At the r2SCAN meta-GGA level, diffusion of the pair of substitutional Ru and a vacancy on Al sites along the Σ3 (111)[1-10] symmetric tilt grain boundary in CsCl-type IrAl (remark: not checked against measurements; not relaxed in its magnetic state) shows a migration barrier (along [1-10]) of 1.73 eV, a migration barrier (along [11-2]) of 1.73 eV, a migration barrier in the easiest direction minus the bulk's of -2.04 eV and a migration barrier in the easiest direction minus the bulk's, plus the segregation energy of -1.78 eV. At the RPBE on r²SCAN geometries level, migration of the Fe interstitial in dititanium nitride in P4₂/mnm (remark: not checked against measurements) shows a migration barrier (along [001]) of 0.31 eV, a upper bound on the migration barrier (in all three dimensions) of 2.03 eV and a solution energy at the highest saddle (against bulk Fe) of 3.61 eV.